DFT results

| formula | system | functional | shortest bond from adsorbate S to surface Ru [Å] |
|---|---|---|---|
| atomic S adsorbed on clean Ru(0001) | areal density of adsorbates: 0.99 nm⁻² | r2SCAN+rVV10 | 2.30 |